Compound	Space group	System	expt.	Theory	Result
MgO (110)	Fm-3m	t_film = 9.0 Å	MgO (Fm-3m): surface energy = 1.2 J/m² (single crystal, solid-vapour)	PBEsol+D3(BJ)	surface energy σ 3.04 J m-2
PbSnSSe (11-20)	R3m	t_film = 6.3 Å	-	HSE06	computed direct gap Eg,dir 1.020 eV